Computed values

Task: estimate the DFT (r2SCAN) result for Y6PtP2Se3 (space group C2/m).
Answer: unscreened Drude plasma frequency ħω_p 2.63 eV, lowest unscreened intraband plasma energy over electric-field directions 2.04 eV, lowest-energy plasmon 16.08 eV, solar absorptance at zero transmittance 59 %, VLT (10 nm film) 65 % and spectral width of the hyperbolic regime 0.00 eV

Q: What does DFT (r2SCAN) give for Ti4W2C3P3 (space group C2/c)?
A: The R at λ = 450 nm is 48 %, the R at λ = 550 nm is 50 %, the R at λ = 633 nm is 52 % and the R at λ = 650 nm is 52 %.

Task: estimate the r2SCAN+rVV10 result for Rb2PbSnSb2 (space group P3m1).
Answer: electron DOS mass mde 0.18 m_e, conduction band effective density of states Nc at 300 K 1.9e+18 per cm³, energy separation to the next conduction band 0.33 eV, effective hole mass 0.32 m_e, m*_DOS,h 0.98 m_e and VB effective density of states at 300 K 2.4e+19 per cm³

Task: estimate the r2SCAN+rVV10 result for La8AsTe4S3 (space group R-3m).
Answer: volume 30 Å^3/atom

Task: estimate the DFT (r2SCAN) result for Ca2RuIrO6 (space group C2/m).
Answer: bulk elastic modulus 177 GPa

Q: What does DFT (r2SCAN) give for Eu(SCN)2 (space group C2/c)?
A: The Eu local moment is 6.77 μB.

Q: What does DFT (r2SCAN) give for CrPd6Te (space group P4/mmm)?
A: The ρλ product along the least favorable axis is 18.5 ×10⁻¹⁶ Ω m².

Task: estimate the DFT (r2SCAN) result for YCu5 (space group F-43m).
Answer: average Y Bader charge 1.65 e and average Cu Bader charge -0.33 e